DFT results

The reaction O-Ge(OMe)3* + Sb(SiMe3)3 → O-Ge(OMe)2(Sb(SiMe3)2)* + SiMe3(OMe) (ligand swap with a co-reactant; following O-H* + Ge(OMe)4 → O-Ge(OMe)3* + MeOH; the grafted Ge is bonded to one O of the surface) on silanol-terminated SiO2(101) in the α-cristobalite structure, αOH = 4.9 OH/nm² (single silanols only) (1.63 nm² slab cell) was studied in ωB97M-V//r2SCAN+rVV10 (remark: not checked against measurements), where its ΔE_ads before reaction (negative if bound) equals -0.83 eV, its E(separated products) − E(separated reactants) equals -1.45 eV, its energy of the separated products relative to the separated reactants, at the best site found equals -1.63 eV, its ΔE_rxn from the separated reactants to the adsorbed products, prior to desorption equals -1.87 eV and its desorption energy of the volatile product equals 0.42 eV.